Computed values

gas-phase reaction Zr(OMe)4 + H2O → Zr(OH)(OMe)3 + MeOH by PBE0-D3(BJ) (remark: not checked against measurements) => heat of reaction at 298 K (ΔH, negative if exothermic) 10.7 kJ mol⁻¹, entropy change of the reaction at 298 K and 1 bar 44 J/(mol K)
gas-phase reaction Se(NEtMe)2 → Se(NHMe)(NEtMe) + C2H4 by ωB97M(2)//PBE0-D3(BJ) (remark: not checked against measurements) => heat of reaction at 298 K (ΔH, negative if exothermic) 84.4 kJ mol⁻¹
the gas-phase reaction AsH2(NEt2) → AsH + HNEt2 by PBE0-D3(BJ) (remark: not checked against measurements) => heat of reaction at 298 K (ΔH, negative if exothermic) 119.0 kJ mol⁻¹, entropy change of the reaction at 298 K and 1 bar 153 J/(mol K)
gas-phase reaction Pt(PF3)4 → Pt(PF3)3 + PF3 by rev-vdW-DF2//PBE0-D3(BJ) (remark: not checked against measurements) => ΔH_rxn at 298 K 93.1 kJ mol⁻¹
the gas-phase reaction Al(C2H5)2F → Al(C2H5)(CH2)F + CH3 by r²SCAN-D4//PBE0-D3(BJ) (remark: not checked against measurements) => ΔH_rxn at 298 K 311.1 kJ mol⁻¹
gas-phase reaction ReO3(OiPr) → ReO3H + Me2CO by r²SCAN-D4//PBE0-D3(BJ) (remark: not checked against measurements) => heat of reaction at 298 K (ΔH, negative if exothermic) 143.4 kJ mol⁻¹
addition reaction VOCl3 + SiH4 → VH(SiH3O)Cl3 in the gas phase by r²SCAN-D4//ωB97X-D3(BJ) (remark: not checked against measurements) => heat of reaction ΔH at 298 K 19.8 kJ mol⁻¹
gas-phase reaction Y(OiPr)3 + H2O → Y(OH)(OiPr)2 + iPrOH by CCSD(T)//PBE0-D3(BJ) (remark: not checked against measurements) => heat of reaction at 298 K (ΔH, negative if exothermic) 10.1 kJ mol⁻¹
gas-phase reaction Rh(allyl)3 + NH3 → Rh(allyl)2(NH2) + propene by r²SCAN-D4//PBE0-D3(BJ) (remark: not checked against measurements) => heat of reaction at 298 K (ΔH, negative if exothermic) 75.0 kJ mol⁻¹
gas-phase reaction Al(N(CH3)2)2(dmap) → Al(N(CH3)2)(dmap) + N(CH3)2, dmap: 1-dimethylamino-2-propoxide by PBE0-D3(BJ) (remark: not checked against measurements) => ΔH_rxn at 298 K 374.3 kJ mol⁻¹, Δ_rS(298 K, 1 bar) 202 J/(mol K)
gas-phase ligand exchange between Ga(CH3)3 and SiH(CH3)3 to form GaH(CH3)2 and Si(CH3)4 by ωB97M-V//ωB97X-D3(BJ) (remark: not checked against measurements) => heat of reaction ΔH at 298 K -15.4 kJ mol⁻¹, free enthalpy of reaction Δ_rG at 100 °C and 1 bar -9.9 kJ mol⁻¹, free enthalpy of reaction Δ_rG at 200 °C and 1 bar -9.0 kJ mol⁻¹, free enthalpy of reaction Δ_rG at 300 °C and 1 bar -8.2 kJ mol⁻¹, free enthalpy of reaction Δ_rG at 400 °C and 1 bar -7.4 kJ mol⁻¹
gas-phase reaction WOBr2 → WOBr + Br by optB88-vdW//PBE0-D3(BJ) (remark: not checked against measurements; a ground state's spin is unsure) => ΔH_rxn at 298 K 393.1 kJ mol⁻¹
gas-phase reaction SnMe(NMe2)3 + NH3 → SnMe(NH2)(NMe2)2 + HNMe2 by ωB97M-V//PBE0-D3(BJ) (remark: not checked against measurements) => heat of reaction at 298 K (ΔH, negative if exothermic) 1.6 kJ mol⁻¹, Gibbs free energy change of the reaction at 298 K and 1 bar -8 kJ mol⁻¹, Gibbs free energy change of the reaction at 500 K and 1 bar -16 kJ mol⁻¹, Gibbs free energy change of the reaction at 700 K and 1 bar -25 kJ mol⁻¹
gas-phase reaction cyclo[C(O)CH2CHCHCHCHCHCH] → cyclo[C(O)CHCHCHCHCHCHCH] + H by ωB97M-V//PBE0-D3(BJ) (remark: a species has a lower, rearranged form) => ΔH_rxn at 298 K 368.4 kJ mol⁻¹
the gas-phase protolysis RhCl(CO)2 + (CH3)3CNH2 → Rh((CH3)3CNH)(CO)2 + HCl by ωB97M-V//ωB97X-D3(BJ) (remark: this method missed its lab check on transition metals' reaction enthalpies) => heat of reaction ΔH at 298 K 75.1 kJ mol⁻¹, free enthalpy of reaction Δ_rG at 100 °C and 1 bar 87.0 kJ mol⁻¹, free enthalpy of reaction Δ_rG at 200 °C and 1 bar 90.9 kJ mol⁻¹, free enthalpy of reaction Δ_rG at 300 °C and 1 bar 94.7 kJ mol⁻¹, free enthalpy of reaction Δ_rG at 400 °C and 1 bar 98.5 kJ mol⁻¹
gas-phase ligand exchange between Nb(CH3)3Cl2 and Si2H6 to form NbH(CH3)3Cl and SiH3SiH2Cl by CCSD(T)//ωB97X-D3(BJ) (remark: not checked against measurements) => heat of reaction ΔH at 298 K 84.1 kJ mol⁻¹